Calculated properties

| formula | case | method | remark | TS energy relative to separated reactants [eV] | energy barrier with respect to the adsorbed state [eV] | shift of the transition-state energy by the inhibitor, inhibited less uninhibited surface, each at its best site [eV] |
|---|---|---|---|---|---|---|
| a-SiO2 with a surface OH coverage of 4.1 per nm² | reaction Mo(cht)(CO)3 → Mo(cht)(CO)2* + CO (Mo(cht)(CO)3 = tricarbonyl(cycloheptatriene)molybdenum) at a full inhibitor layer of acetic acid (bound by AcOH + OH* → C2H3O2* + H2O; 3.4 per nm²), 1.45 nm² surface unit cell | HSE06-D3(BJ)//r2SCAN+rVV10 | not checked against measurements; a spectator ligand has slipped on or left its metal; a structure isn't fully relaxed; from a constrained structure, not a true saddle; one patch of a glass that a learned potential made; the slab has a lower form | 1.53 | 2.31 | 0.96 |